Computed values

Formula  Symmetry  Method  G [GPa]  Elastic modulus (E) [GPa]
VAs  P63/mmc  r2SCAN+rVV10  67  168
HfTi2C2  R-3m  r2SCAN  50  136